Calculated properties

We ran PBEsol on r2SCAN geometries on one impact of a neutral 25 eV He atom on clean (100) surface of tungsten (at normal incidence, lateral offsets 0.90 Å from W at the top and 1.31 Å from W 1.5 Å down from the top, surface at 0 K) (remark: not checked against measurements; one trajectory, not a mean) and found that its net energy change after the He impact: relaxed slab with the He plus whatever left it at rest, minus pristine slab plus free He is 5.85 eV.
We ran PBEsol on r2SCAN geometries on one impact of a neutral 5 eV F atom on bare TiN(100) (incident along the normal, on a line that passes 1.08 Å from N at the top and 1.12 Å from Ti 0.2 Å below the top, slab at 0 K) (remark: not checked against measurements; one trajectory, not a mean) and found that its net energy change after the F impact: relaxed slab with the F plus whatever left it at rest, minus pristine slab plus free F is -5.48 eV.
When one impact of a neutral 5 eV Cl atom on adsorbate-free buckled-dimer Si(100)-p(2×2) surface (at normal incidence, lateral offsets 1.79 Å from Si at the top and 0.84 Å from Si 1.4 Å down from the top, surface at 0 K) is calculated with RPBE on r2SCAN geometries (remark: not checked against measurements; one trajectory, not a mean), the net energy change after the Cl impact: relaxed slab with the Cl plus whatever left it at rest, minus pristine slab plus free Cl is -2.78 eV.
We ran r²SCAN on one impact of a neutral 25 eV Ar atom on fluorinated monoclinic HfO2(-111), with 18.3 F per nm², after adding 3.1 HF per nm² (normal incidence at 0 K, aimed 0.1 Å off the highest Hf, the path missing an F 1.7 Å above the top by 0.82 Å and a top-level Hf by 0.10 Å) (remark: not checked against measurements; a longer run might end differently; one trajectory, not a mean) and found that its residual energy change ΔE (relaxed slab and departed species at rest minus unperturbed slab and free projectile) is 1.59 eV.
When one impact of a neutral 5 eV O atom on NH2- and NH-terminated a-Si3N4 (rearranged structure) (incident along the normal, aimed at a point 0.1 Å from the highest Si atom, on a line that passes 0.60 Å from H 0.7 Å above the top and 0.66 Å from N at the top, slab at 0 K) is calculated with RPBE on r2SCAN geometries (remark: not checked against measurements; a longer run might end differently; one trajectory, not a mean; a learned potential made the glass), the net energy change after the O impact: relaxed slab with the O plus whatever left it at rest, minus pristine slab plus free O is -2.06 eV.
When one impact of a neutral 25 eV Ar atom on α-cristobalite SiO2(101) with 4.9 F per nm² (incident along the normal, aimed at a point 0.1 Å from the highest Si atom, on a line that passes 0.72 Å from F 1.3 Å above the top and 0.10 Å from Si 0.1 Å below the top, slab at 0 K) is calculated with r2SCAN+rVV10 on r2SCAN geometries (remark: not checked against measurements; one trajectory, not a mean), the residual energy change ΔE (relaxed slab and departed species at rest minus unperturbed slab and free projectile) is 3.91 eV.